According to r2SCAN, the Hg_Hf defect in m-HfO₂ (net spin moment: 1 μB for charge -3, 0 μB for charge -4, metastable defect configuration for charge -4) (remark: one charge is never the lowest (negative U); one vibration describes it poorly; from an extrapolated curve; such values missed their lab check) has an electron–phonon coupling strength (Huang–Rhys factor) in charge state -4, from the geometry of charge state -3 of 74.

At the optB88-vdW//rev-vdW-DF2 level, the reaction Co(CH3C(O)CHC(CH2)O)(acac)2* → Co(acac)2* + CH3C(O)CHC(CH2)O* on Al/Co-terminated CoAl(110) (acac: acetylacetonate) (remark: the same calculation in rev-vdW-DF2 missed its lab check; close to its periodic image, so may depend on the cell's size; no saddle was found on the path) shows a maximum energy along the proposed reaction path, relative to the adsorbed reactant of 0.20 eV.

According to one-shot HSE06 on r2SCAN+rVV10 orbitals and geometries, a free-standing (110) film of 14 cation layers cut from zinc blende (F-43m) ZnO (bare slab, Miller indices for a 4.5 × 4.5 × 4.5 Å cell) (remark: not checked against measurements; the k-mesh can miss a band edge) has an average ionization potential of the two surfaces of 7.18 eV, an electron affinity referenced to the mean vacuum level of the two surfaces of 4.65 eV and a calculated energy gap (counting any surface states) of 2.53 eV.

At the PBEsol level, rutile TiO2 ((111) film at +1% biaxial strain, space group C2, the ideal rutile cell's axes a ≤ b) (remark: not checked against measurements) shows an a-axis lattice constant of 4.625 Å, a b-axis length of 4.625 Å, a unit cell parameter c of 2.939 Å, a volume per formula unit of 31.43 Å^3 and a greatest deviation of any interaxial angle from 90° of 0.6 degrees.